| Crystal | Symmetry | System | Functional | Remark | Result |
|---|---|---|---|---|---|
| MgPd4Pt4 | I4/mmm | - | SCAN | doubtful: it includes the strain energy of another functional's geometry | formation energy -0.3 eV per atom |
| C<sub>7</sub>H<sub>4</sub>F<sub>2</sub>Se | P2<sub>1</sub>/m | - | DFT (LDA) | doubtful | hole mass (harmonic mean over directions) 7.361 m_e |
| Li4Tl2Al2Se3S5 | P1 | - | PET-MAD-S 1.6+D3(BJ) (machine-learned potential) | - | formation energy -1.1 eV per atom |
| C<sub>13</sub>H<sub>9</sub>BrN<sub>2</sub>O<sub>2</sub>Se | P2<sub>1</sub>/c | - | rVV10 | - | shear modulus (Hill average) 4.86 GPa; Young's modulus (Hill average) 13.13 GPa; Poisson's ratio (Hill average) 0.352 |
| Cd1 Pb3 Se4 | Amm2 | 1 GPa | TASK | doubtful | extinction coefficient at 589 nm 0.115 |
| C<sub>16</sub>H<sub>6</sub>N<sub>4</sub>O<sub>4</sub> | P2<sub>1</sub> | 6 GPa | HSE06+D3(BJ) | doubtful: the cell isn't fully relaxed | lowest optical phonon at the zone centre (negative if imaginary) 46.34 cm⁻¹ |
| Fe2InSi | P4/mmm | - | DFT-PBEsol | - | calculated band gap 0.0 eV |
| CsLiTeBr4Cl2 | C2 | - | vdW-DF-cx | doubtful | hole mass (harmonic mean over directions) 5.511 m_e |
| O4 Pb1 Pt1 | I4<sub>1</sub>md | - | DFT-PBEsol | - | formation energy -0.7 eV per atom |
| Ge1 Pb1 Si3 | Imm2 | - | DFT-PBEsol | - | density of states within about 0.2 eV of the Fermi level 0.046 states/eV per atom |
| TiMoTaO6 | P-31c | +3% uniaxial strain along [11-20], other dimensions held | DFT-r2SCAN | - | mean distance to the nearest neighbour 2.005 Å; shortest distance from Ta to its first shell of neighbours 1.996 Å; longest distance from Ta to its first shell of neighbours 2.011 Å |
| C<sub>4</sub>H<sub>12</sub>Br<sub>2</sub>CuN<sub>20</sub> | P4nc | using the C<sub>4</sub>H<sub>12</sub>Cl<sub>2</sub>CuN<sub>20</sub> cell parameters | r2SCAN-L | - | magnetic moment 0.0 μB per atom |
| InGa4P3Sb2 | Imm2 | - | LAK | - | calculated band gap 0.6 eV |
| Hf1 N4 V2 Zr1 | P3m1 | - | r2SCAN+D3(BJ) | - | density of states within about 0.2 eV of the Fermi level 0.387 states/eV per atom; spin polarisation near the Fermi level 9.74 %; largest spin moment on one atom 1.504 μB |
| Li3 Na1 O4 Pt1 | P1 | - | DFT-r2SCAN | - | density 5.055 g/cm³; mean distance to the nearest neighbour 1.954 Å; lattice constant a 5.092 Å; lattice constant b 5.305 Å; lattice constant c 7.722 Å |
| Cd2 Se3 Sn2 Te1 | C2/m | 0.5 GPa | DFT-HSE06 | - | calculated band gap 0.0 eV |
| C6H14F2N2O10Sn2 | P-1 | at 2 GPa | GLLB-SC | - | calculated smallest direct gap 3.929 eV |
| Ag1 Al3 Au2 In1 | Amm2 | - | DFT-HSE06 | - | volume 18 Å³ per atom |
| Co3 Ni1 Pt1 Ru5 | P4mm | using the Fe<sub>5</sub>Co<sub>3</sub>PtNi cell parameters | DFT (LDA) | - | density of states within about 0.2 eV of the Fermi level 1.315 states/eV per atom; spin polarisation near the Fermi level -16.03 %; largest spin moment on one atom 0.833 μB |
| Co1 Ni4 Pd2 | Imm2 | - | EAM (force field) | without LO-TO splitting | highest zone-center phonon 278 cm⁻¹ |
| MgGa2SnO6 | R3 | - | SevenNet-0 (machine-learned potential) | without LO-TO splitting | highest zone-center phonon 625 cm⁻¹ |
| Co6 Sb1 Si1 | P4/mmm | uniaxially strained by -1.5% along [001] | DFT-PBEsol | - | density of states within about 0.2 eV of the Fermi level 1.431 states/eV per atom; spin polarisation near the Fermi level -31.20 %; largest spin moment on one atom 0.651 μB; magnetocrystalline anisotropy (positive for an easy axis) 0.018 meV/atom; magnetocrystalline anisotropy per volume (positive for an easy axis) 0.267 MJ/m³; orbital moment of the most magnetic element 0.013 μB |
| Fe1 O3 Sc1 | P4mm | - | DFT-HSE06 | - | onset of strong absorption (10 per μm) 4.523 eV; reflectance at 589 nm 13.29 %; refractive index at 589 nm 2.147; extinction coefficient at 589 nm 0.000; refractive index at 193 nm 2.706; extinction coefficient at 193 nm 0.949 |
| Au2 In2 Sb1 | P3m1 | 2 GPa | DFT-r2SCAN | - | change in volume -2.854 % |